Calculated properties

- Ni_5 cluster on α-cristobalite SiO2(101) (2.4 OSiMe3/nm², 2.4 OH/nm²), non-reacted adsorption configuration: rev-vdW-DF2 (remark: the same calculation in r2SCAN+rVV10 missed its lab check; may include a change of the surface itself; an atom lies within the surface; rests on an intact structure that is metastable against reacting with the surface; the flat form isn't level) E_upright/heaped − E_flat -0.87 eV